We ran DFT (r2SCAN) on GB diffusion of Cl in fcc Ir, Σ9 (221)[1-10] symmetric tilt boundary (remark: this method missed its lab check) and found that its migration barrier of the pair of substitutional Cl and a vacancy on Ir sites (along [1-10]) is 2.21 eV, its migration barrier of the pair of substitutional Cl and a vacancy on Ir sites (along [11-4]) is 2.52 eV, its migration barrier of the Cl interstitial or interstitialcy (along [1-10]) is 0.53 eV and its migration barrier of the Cl interstitial or interstitialcy (along [11-4]) is 2.53 eV.